Computed values

When Li2GeSeTe (P21/m, monoclinic) is calculated with DFT (r2SCAN) (remark: without LO-TO splitting), the highest-frequency Γ mode without LO–TO splitting is 403 cm^-1. When Ag2InBS4 (I-4, tetragonal) is calculated with DFT-PBEsol (remark: without LO-TO splitting), the highest-frequency Γ mode without LO–TO splitting is 606 cm^-1. We ran PET-MAD-S 1.6 (machine-learned potential) on CdHg2Zn2S5 (R3m) (remark: without LO-TO splitting) and found that its highest-frequency Γ mode without LO–TO splitting is 330 cm^-1. When FrRb2TaO4 (I-42m) (on the lattice of FrK2TaO4) is calculated with DFT-PBEsol (remark: without LO-TO splitting), the highest-frequency Γ mode without LO–TO splitting is 839 cm^-1. When InZn2Sn (Fm-3m) is calculated with PET-OMAD-S (machine-learned potential) (remark: without LO-TO splitting), the highest-frequency Γ mode without LO–TO splitting is 101 cm^-1. When BaAg2GaS4 (I-42m, tetragonal) is calculated with DFT-PBEsol (remark: without LO-TO splitting), the highest-frequency Γ mode without LO–TO splitting is 339 cm^-1. When GaAl2As3 (P3m1) (-2% biaxial strain in the (10-10) plane) is calculated with DFT (r2SCAN) (remark: without LO-TO splitting), the highest-frequency Γ mode without LO–TO splitting is 392 cm^-1. When ScInSnAl (Pmmm, orthorhombic) is calculated with hybrid DFT (HSE06) (remark: without LO-TO splitting), the highest-frequency Γ mode without LO–TO splitting is 230 cm^-1. When CdHgSTe (Pmm2) (+1.6% biaxial strain in the (001) plane, other dimensions held) is calculated with DFT-PBEsol (remark: without LO-TO splitting), the highest-frequency Γ mode without LO–TO splitting is 243 cm^-1. We ran DFT (r2SCAN) on In4Co (I4/mmm, tetragonal) (remark: without LO-TO splitting) and found that its highest-frequency Γ mode without LO–TO splitting is 182 cm^-1. When HfCoNiSi3 (R3m, rhombohedral) (-1% biaxial strain in the (0001) plane) is calculated with DFT (r2SCAN) (remark: without LO-TO splitting), the highest-frequency Γ mode without LO–TO splitting is 358 cm^-1. We ran HSEsol on Rh2CuAl (Fm-3m) (remark: without LO-TO splitting) and found that its highest-frequency Γ mode without LO–TO splitting is 313 cm^-1. We ran r²SCAN+D3(BJ) on BiSbAlS4Cl (Cm) (remark: without LO-TO splitting) and found that its highest-frequency Γ mode without LO–TO splitting is 364 cm^-1. When RbSe (P-6m2, hexagonal) is calculated with DFT (r2SCAN) (remark: without LO-TO splitting), the highest-frequency Γ mode without LO–TO splitting is 247 cm^-1. When KYTe2 (R3m) is calculated with DFT (r2SCAN) (remark: without LO-TO splitting), the highest-frequency Γ mode without LO–TO splitting is 187 cm^-1. When ordered In0.5Al0.5Se (C2/c, monoclinic) is calculated with DFT-PBEsol (remark: without LO-TO splitting), the highest-frequency Γ mode without LO–TO splitting is 404 cm^-1. We ran DFT (r2SCAN) on CuIr3 (Cmmm, orthorhombic) (-2.4% uniaxial strain along [100]) (remark: without LO-TO splitting) and found that its highest-frequency Γ mode without LO–TO splitting is 237 cm^-1. We ran DFT-PBEsol on Rb2PdS2 (Immm) (+1% uniaxial strain along [100], other dimensions held) (remark: without LO-TO splitting) and found that its highest-frequency Γ mode without LO–TO splitting is 316 cm^-1. When Ni3PdAg (C2/c, monoclinic) is calculated with PET-OMat-S (machine-learned potential) (remark: without LO-TO splitting), the highest-frequency Γ mode without LO–TO splitting is 259 cm^-1. We ran DFT-PBEsol on GePb3 (I-42d) (remark: without LO-TO splitting) and found that its highest-frequency Γ mode without LO–TO splitting is 174 cm^-1. We ran DFT-PBEsol on Ag6InSn (Fm-3m) (remark: without LO-TO splitting) and found that its highest-frequency Γ mode without LO–TO splitting is 164 cm^-1. When FrCsAgScCl6 (F-43m, cubic) is calculated with PET-MAD-S 1.6 (machine-learned potential) (remark: without LO-TO splitting), the highest-frequency Γ mode without LO–TO splitting is 291 cm^-1. We ran PET-OMat-S (machine-learned potential) on SrMn2P2 (P-3m1, trigonal) (remark: without LO-TO splitting) and found that its highest-frequency Γ mode without LO–TO splitting is 379 cm^-1. We ran DFT-PBEsol on RbCsO (F-43m, cubic) (remark: without LO-TO splitting) and found that its highest-frequency Γ mode without LO–TO splitting is 155 cm^-1.